{"compound": "Y2MnS4", "space_group": "Fd-3m", "system": "at 600 K", "method": "DFT-r2SCAN", "median free path of the heat carriers [nm]": 60, "median group speed of heat-conducting phonon modes [km/s]": 2.6, "median relaxation time of heat-carrying phonons [ps]": 24}
{"compound": "MgTiIn2", "space_group": "P4/mmm", "method": "DFT-r2SCAN", "rms vibrational amplitude of magnesium along a single axis at T = 298 K [angstrom]": 0.095, "rms vibrational amplitude of titanium along a single axis at T = 298 K [angstrom]": 0.085, "rms vibrational amplitude of indium along a single axis at T = 298 K [angstrom]": 0.084}
{"compound": "TiV2O7", "space_group": "Pa-3", "method": "DFT-r2SCAN", "remark": "without LO-TO splitting", "highest optical phonon frequency at Γ [1/cm]": 1049}
{"compound": "Ti3TaC4", "space_group": "Pm-3m", "method": "PBEsol+SOC", "(1/ρ)(dρ/dT) at 300 K [% per K]": 0.51, "electrical resistivity at 77 K [micro-ohm cm]": 0.84, "8 nm wire resistivity at 300 K along the best of three axes [micro-ohm cm]": 21, "electronic mean free path λ at T = 300 K weighted by contribution to the current [nm]": 9.7, "Drude lifetime τD at T = 300 K [fs]": 14, "electronic thermal conductivity from the Wiedemann–Franz law at 300 K [W/(m·K)]": 52}
{"compound": "Tm(HCO2)3", "space_group": "R3m", "method": "DFT-r2SCAN", "conduction-band Fröhlich electron–phonon coupling constant": 4.01, "electron polaron binding energy [meV]": 210, "effective mass of the electron polaron [mₑ]": 3.3, "hole Fröhlich parameter αh": 6.68, "mean energy of the longitudinal polar phonons [meV]": 50}
{"compound": "Li2In2SiS6", "space_group": "Cc", "method": "DFT-r2SCAN", "one-dimensional root-mean-square displacement of lithium at 0 K [pm]": 10.3, "one-dimensional root-mean-square displacement of lithium at 300 K [pm]": 17.0, "one-dimensional root-mean-square displacement of silicon at 0 K [pm]": 4.9, "one-dimensional root-mean-square displacement of silicon at 300 K [pm]": 9.7, "one-dimensional root-mean-square displacement of sulfur at 0 K [pm]": 5.7, "one-dimensional root-mean-square displacement of sulfur at 300 K [pm]": 11.9}
{"compound": "CrB2O6", "space_group": "Ibam", "method": "DFT-r2SCAN", "remark": "has imaginary modes", "most imaginary phonon frequency [1/cm]": -51, "maximum phonon frequency [1/cm]": 1353, "highest LO phonon frequency at Γ [1/cm]": 1353}
{"compound": "boron thiophosphate", "space_group": "I222", "method": "DFT-r2SCAN", "remark": "signs depend on the cell's orientation", "SHG coefficient d14 [pm/V]": -4.55}
{"compound": "Zr2Ni2GaBi", "space_group": "I-42d", "system": "at 600 K", "method": "DFT-r2SCAN", "lattice thermal conductivity along the a axis [W/(m·K)]": 4.3, "lattice thermal conductivity along [010] [W/(m·K)]": 4.3, "phonon thermal conductivity parallel to c [W/(m·K)]": 3.6}
{"compound": "hexagonal zinc metatitanate", "method": "DFT-r2SCAN", "highest infrared-active longitudinal optical mode frequency [1/cm]": 765}
{"compound": "SrCa(O2)2", "space_group": "C2", "system": "at 300 K", "method": "DFT-r2SCAN", "cutoff frequency for 50% of the phonon heat transport [1/cm]": 75, "cutoff frequency for 90% of the phonon heat transport [1/cm]": 186}
{"compound": "SrHfTeO6", "space_group": "P-31c", "method": "DFT-r2SCAN", "Sr phonon band center [1/cm]": 125, "Hf phonon band center [1/cm]": 155, "Te phonon band center [1/cm]": 258, "O phonon band center [1/cm]": 455}
{"compound": "Zr6AuIn", "space_group": "Pm-3", "method": "PBEsol+SOC", "energy below which phonons contribute half of the electrical resistivity at 77 K [meV]": 15}
{"compound": "ZrPtAl", "space_group": "P-62c", "method": "DFT-r2SCAN", "(1/ρ)(dρ/dT) at 300 K [% per K]": 0.36, "electrical resistivity at 77 K [micro-ohm cm]": 37, "8 nm wire resistivity at 300 K along the best of three axes [micro-ohm cm]": 99, "electronic mean free path λ at T = 300 K weighted by contribution to the current [nm]": 1.5, "Drude lifetime τD at T = 300 K [fs]": 5.2, "electronic thermal conductivity from the Wiedemann–Franz law at 300 K [W/(m·K)]": 3.5}
{"compound": "AgCuIn2Te2Se2", "space_group": "C2", "method": "r2SCAN+SOC", "remark": "The undoped crystal's own electrons and holes change the coefficient by 10 μV/K or more up to 10¹⁸ per cm³ at 300 K, up to 10¹⁹ at 600 K and up to 10²⁰ at 900 K, and the second set's often at heavier doping and lower temperature too. Those values, of which some even have their sign reversed, hang on the gap, and on giving electrons and holes the same relaxation time. r2SCAN usually makes a gap too narrow. HSE06 gives these bands a gap of 0.65 eV", "undoped Seebeck coefficient along the third-best conducting direction at 300 K [uV/K]": -230, "undoped Seebeck coefficient along the third-best conducting direction at 600 K [uV/K]": -134, "undoped Seebeck coefficient along the third-best conducting direction at 900 K [uV/K]": -105}
{"compound": "Ba3Ga2O6", "space_group": "I4/mmm", "method": "DFT-r2SCAN", "highest infrared-active longitudinal optical mode frequency [1/cm]": 636}